First-principles data

Task: estimate the DFT (r2SCAN) result for ZnCdMg2Se4 [Amm2, no. 38].
Answer: reciprocal of the direction-averaged inverse hole effective mass 0.472 m_e

Task: estimate the r2SCAN+rVV10 result for Sn2H3Br [Cmcm, no. 63].
Answer: reciprocal of the direction-averaged inverse hole effective mass 0.194 m_e

Task: estimate the DFT (LDA) result for Sr3As2 [P-3m1].
Answer: reciprocal of the direction-averaged inverse hole effective mass 0.241 m_e

Q: What does DFT-PBEsol give for ScGa2AlN4 [P3m1]?
A: The reciprocal of the direction-averaged inverse hole effective mass is 0.591 m_e, the VRH shear modulus G is 74.09 GPa, the Young's modulus E in the Hill approximation is 195.0 GPa, the C11 is 305.3 GPa and the C12 is 119.5 GPa.

Task: estimate the DFT (r2SCAN) result for Ag2Ba2IBr5 [Cm, no. 8].
Answer: reciprocal of the direction-averaged inverse hole effective mass 1.128 m_e, highest phonon frequency at q = 0 for the cell used in the calculation 148.9 1/cm and ΔE_mix vs. C2/m BaAgI3 and C2/m BaAgBr3 8.068 meV atom⁻¹

Q: What does DFT (LDA) give for Ga2ZnSe2S2 [C2, no. 5]?
A: The reciprocal of the direction-averaged inverse hole effective mass is 0.311 m_e, the highest phonon frequency at q = 0 for the cell used in the calculation is 357.2 1/cm and the ΔE_mix vs. I-42m ZnGa2Se4 and I-42m ZnGa2S4 is 3.380 meV atom⁻¹.

Task: estimate the DFT (LDA) result for NaIrSe2 [R-3m].
Answer: reciprocal of the direction-averaged inverse hole effective mass 0.911 m_e

Task: estimate the EV93 result for HfAl2MgO6 [R3, no. 146] (remark: doubtful).
Answer: reciprocal of the direction-averaged inverse hole effective mass 1.186 m_e

Task: estimate the r2SCAN+SOC result for K4PdPtH4 [Cmmm] (remark: doubtful).
Answer: reciprocal of the direction-averaged inverse hole effective mass 0.591 m_e

Q: What does DFT-PBEsol give for Rb3CsS2 [P-4m2, no. 115]?
A: The reciprocal of the direction-averaged inverse hole effective mass is 2.079 m_e, the VRH shear modulus G is 7.29 GPa, the Young's modulus E in the Hill approximation is 19.14 GPa, the C11 is 26.41 GPa and the C12 is 14.28 GPa.

Task: estimate the MVS result for MgPtO3 [Cmcm].
Answer: reciprocal of the direction-averaged inverse hole effective mass 2.165 m_e

Q: What does DFT-PBEsol give for GaAlSi2O6 [P31m, no. 157]?
A: The reciprocal of the direction-averaged inverse hole effective mass is 0.688 m_e, the VRH shear modulus G is 73.21 GPa, the Young's modulus E in the Hill approximation is 187.8 GPa, the highest phonon frequency at q = 0 for the cell used in the calculation is 810.8 1/cm, the ΔE_mix vs. P-31m GaSiO3 and P-31m AlSiO3 is -18.16 meV atom⁻¹ and the Hill-averaged Poisson ratio is 0.283.

Q: What does DFT (LDA) give for GaAl3As2PSb [Pm] (remark: doubtful: the gap is so narrow that the bands may be inverted)?
A: The reciprocal of the direction-averaged inverse hole effective mass is 0.206 m_e.

Task: estimate the DFT (r2SCAN) result for Cd3ZnHg2Se6 [P1, no. 1].
Answer: reciprocal of the direction-averaged inverse hole effective mass 0.142 m_e, highest phonon frequency at q = 0 for the cell used in the calculation 198.7 1/cm and ΔE_mix vs. Cc HgZn2Se3 and Cc HgCd2Se3 3.897 meV atom⁻¹

Q: What does GAM give for Cu2Lu2S2TeSe [Cm, no. 8]?
A: The reciprocal of the direction-averaged inverse hole effective mass is 0.379 m_e.

Task: estimate the DFT-PBEsol result for Cs3La3S3Te2Se [Cm].
Answer: reciprocal of the direction-averaged inverse hole effective mass 0.667 m_e, VRH shear modulus G 18.18 GPa, Young's modulus E in the Hill approximation 46.23 GPa, Hill-averaged Poisson ratio 0.271 and speed of sound (longitudinal, polycrystalline) 3.438 km/s

Q: What does mTASK give for PbCdSTe [R3m]?
A: The reciprocal of the direction-averaged inverse hole effective mass is 0.572 m_e.

Q: What does MS0 give for Cs2TaNbO6 [Imm2]?
A: The reciprocal of the direction-averaged inverse hole effective mass is 4.576 m_e.

Q: What does DFT (r2SCAN) give for AgRbTe [P-6m2, no. 187]?
A: The reciprocal of the direction-averaged inverse hole effective mass is 0.261 m_e.

Q: What does TASK give for HgCd3STe3 [Pm, no. 6]?
A: The reciprocal of the direction-averaged inverse hole effective mass is 0.267 m_e.

Q: What does HISS give for VCa3O4 [Cmmm, no. 65] (remark: not the ground state; doubtful)?
A: The reciprocal of the direction-averaged inverse hole effective mass is 7.948 m_e.

Task: estimate the DFT (r2SCAN) result for SnKSeS2 [P1, no. 1].
Answer: reciprocal of the direction-averaged inverse hole effective mass 1.688 m_e, highest phonon frequency at q = 0 for the cell used in the calculation 458.6 1/cm and ΔE_mix vs. P-1 KSnS3 and P-1 KSnSe3 10.22 meV atom⁻¹

Q: What does DFT-PBEsol give for CsIBr2 [R-3m, no. 166]?
A: The reciprocal of the direction-averaged inverse hole effective mass is 1.258 m_e, the VRH shear modulus G is 5.28 GPa, the Young's modulus E in the Hill approximation is 13.57 GPa, the C11 is 19.34 GPa and the C12 is 8.07 GPa.

Q: What does LDA (VWN) give for Al3NPAs [Imm2] (remark: doubtful)?
A: The reciprocal of the direction-averaged inverse hole effective mass is 0.314 m_e.

Q: What does DFT (r2SCAN) give for Zn5MgS5Se [P3m1, no. 156]?
A: The reciprocal of the direction-averaged inverse hole effective mass is 0.469 m_e.

Task: estimate the vdW-DF3-opt2 result for Cs2H2FBr3 [Fmm2] (remark: doubtful).
Answer: reciprocal of the direction-averaged inverse hole effective mass 1.015 m_e

Q: What does MS1 give for In2YCsCl6 [R3, no. 146]?
A: The reciprocal of the direction-averaged inverse hole effective mass is 1.502 m_e.

Task: estimate the DFT (r2SCAN) result for Zr3Ca2O8 [C2/m, no. 12] (remark: doubtful).
Answer: reciprocal of the direction-averaged inverse hole effective mass 2.018 m_e

Q: What does r2SCAN+D3(BJ) give for RhAuF4 [Cmmm, no. 65] (remark: doubtful)?
A: The reciprocal of the direction-averaged inverse hole effective mass is 2.177 m_e.

Task: estimate the r2SCAN+D3(BJ) result for TaLaCa2O6 [C2/m, no. 12].
Answer: reciprocal of the direction-averaged inverse hole effective mass 2.280 m_e

Task: estimate the DFT (r2SCAN) result for Ag3AuTeSe [R3].
Answer: reciprocal of the direction-averaged inverse hole effective mass 0.984 m_e

Q: What does vdW-DF2 give for Li5RbO6 [Imm2, no. 44]?
A: The reciprocal of the direction-averaged inverse hole effective mass is 3.218 m_e.